DFT results

Crystal & System & Method & Remark & Result \\
\hline
β-Si$_3$N$_4$(0001) (NH$_2$: 6.0 nm⁻², NH: 6.0 nm⁻²) & etch step (*N)2(*NH)SiF + H2S(g) → (*N)2SiF(SH)···*NH2 (H2S adding across the Si-N back bond (to *NH)), 1.50 nm² cell & rev-vdW-DF2//r²SCAN+rVV10 & r2SCAN+rVV10 missed its lab check on barriers & intrinsic activation barrier (referenced to the adsorbed reactants) 1.30 eV; ΔE‡ measured from the separated reactants 1.02 eV; reverse activation energy from an intermediate 0.69 eV; overall energy barrier (largest rise from any state to a later one) 1.30 eV \\
otherwise H-covered Si(001)-2×1 with unrebonded SB steps & reaction SiH4(g) → SiH3* + H* (dissociative adsorption) at two neighbouring atoms of a step's edge (bare Si and bare Si), 4.73 nm² cell & rev-vdW-DF2//r²SCAN+rVV10 & r2SCAN+rVV10 missed its lab check on barriers; a spin crossing wasn't calculated & transition-state energy relative to the adsorbed state -0.01 eV; apparent barrier referenced to separated reactants -0.23 eV; reverse activation energy 2.05 eV; overall energy barrier (largest rise from any state to a later one) 0.00 eV \\
Si$_{0.5}$Ge$_{0.5}$(100)-(2×1), with one H on each dimer atom & etch step (*Si)GeF3 + HF(g) + H2O(g) → *SiH + GeF4(g) + H2O(g) (HF breaking the last Ge-Si back bond, with H2O as the proton's relay; once the site has reacted with 2 HF), at a site where one Ge atom starts bonded to F at 1.72, F at 1.74, F at 1.74, Si at 2.39 Å, 1.22 nm² cell & r²SCAN+rVV10 & this method missed its lab check on barriers; one random arrangement of the alloy & ΔE‡ relative to the adsorbed state 1.94 eV; energy of the TS referenced to the separated reactants 1.04 eV; reverse barrier from the adsorbed products 0.95 eV \\
amorphous SiO$_2$ surface with an OH density of 4.1 nm⁻² & reaction O-H* + TiBr4 → O-TiBr3* + HBr, 1.45 nm² cell & rev-vdW-DF2//r²SCAN+rVV10 & r2SCAN+rVV10 missed its lab check on barriers; a higher saddle may lie on the way; a lower path may exist; one patch of a glass that a learned potential made; the adsorbed and transition states count from slightly different forms of the surface; the slab has a lower form & ΔE‡ (from the adsorbed state) 0.49 eV \\
clean TiN (100) facet & reaction Ru(C6H6)(chd) → Ru(chd)* + C6H6* (Ru(C6H6)(chd) = (benzene)(1,3-cyclohexadiene)ruthenium) at a full inhibitor layer of bis(dimethylamino)dimethylsilane (bound by SiMe2(NMe2)2 → SiC4H12N* + C2H6N*; 1.1 per nm²), 1.78 nm² cell & r²SCAN+rVV10 & not checked against measurements; an unconfirmed saddle; its electronic state is in doubt & ΔE‡ (from the adsorbed state) 1.74 eV \\
4H-SiC(000$\bar{1}$) with all other sites capped by H & reaction BH2* → BH* + H* (decomposition of an adsorbed fragment; the group's H moves to a surface C atom that is two bonds from its site) at two neighbouring top atoms (C-BH2 and bare C), 0.98 nm² cell & rev-vdW-DF2//r²SCAN+rVV10 & r2SCAN+rVV10 missed its lab check on barriers & forward activation energy 1.01 eV; reverse activation energy 1.02 eV \\
Ge(100)-2×1 with the dangling bond of every dimer atom saturated by one H & etch step (*Ge)2(*GeH)GeH + HF(g) → (*Ge)2GeHF + *GeH2 (HF breaking the Ge-Ge dimer bond), 1.28 nm² cell & HSE06-D3(BJ)//r²SCAN+rVV10 & r2SCAN+rVV10 missed its lab check on barriers & intrinsic activation barrier (referenced to the adsorbed reactants) 1.45 eV; ΔE‡ measured from the separated reactants 1.30 eV; reverse activation energy 1.53 eV \\
otherwise clean Si(001)-2×1 with one P atom occupying the closest equivalent top site that is not bonded to the site & reaction Cl* + H* → HCl(g) (recombinative desorption) at the two atoms of one dimer (Si-Cl and Si-H), 2.36 nm² cell & r²SCAN+rVV10 & this method missed its lab check on barriers; no saddle was found & forward activation energy 2.95 eV \\
bare amorphous HfO$_2$ surface & etch step *OH + *OH → *O + H2O(g) (H2O forming from OH and a neighbouring OH; once the site has reacted with 2 HBr), 1.19 nm² cell & ωB97M-V//r²SCAN+rVV10 & not checked against measurements; one patch of a glass that a learned potential made; the initial surface may have a lower form & barrier height 1.47 eV; reverse barrier from the adsorbed products 0.84 eV; effective barrier including desorption, defined as the largest rise from any state to a later state 1.78 eV \\
five-coordinate site of GaF$_3$(01$\bar{1}$2) & ligand transfer F* + BCl3 → Cl* + BFCl2, which hands Cl to a top Ga atom (originally bonded to 5 F), 2.01 nm² cell & ωB97M-V//r²SCAN+rVV10 & r2SCAN+rVV10 missed its lab check on barriers; a lower path may exist; the saddle may be that of another motion & ΔE‡ relative to the adsorbed state 0.13 eV; energy of the TS referenced to the separated reactants -1.00 eV; reverse barrier from the adsorbed products 0.07 eV \\
amorphous Al2O3 with 7.2 OH per nm² & reaction C2H5* + H2 → C2H6 + H* at a full inhibitor layer of iodoethane (bound by EtI + H* → C2H5* + HI; 4.5 per nm²), 1.11 nm² cell & r²SCAN+rVV10 & this method missed its lab check on layers' densities and losses; one patch of a glass that a learned potential made; the slab has a lower form & ΔE‡ (from the adsorbed state) 3.59 eV; transition-state energy referenced to the reactants at infinite separation 3.47 eV; reaction energy between isolated reactants and isolated products -1.15 eV \\
ZrO$_2$($\bar{1}$11) (monoclinic phase, bare surface) & etch step SF6(g) → F (on 1 Zr) + F (on 2 Zr) + SF4 (on 1 Zr), where the SF4 is held only through its F, with no bond from its S to the surface (SF6 breaking its S-F bond), 1.33 nm² cell & RPBE//r²SCAN+rVV10 & not checked against measurements; its electronic state is in doubt; the path was followed in a higher electronic state & ΔE‡ relative to the adsorbed state 1.12 eV; energy of the TS referenced to the separated reactants 1.42 eV; reverse activation energy 0.71 eV; overall barrier (largest rise from any state to a later one) 1.42 eV \\
bare GaN(10-10) & etch step COF2(g) → COF (on 1 Ga and 1 N) + F (on 1 Ga) (COF2 breaking its C-F bond), 0.99 nm² cell & rev-vdW-DF2//r²SCAN+rVV10 & not checked against measurements; a barrierless path may exist; the path starts from an adduct; the saddle covers only a later part of the step & intrinsic activation barrier (referenced to the adsorbed reactants) 0.36 eV; ΔE‡ measured from the separated reactants -1.58 eV \\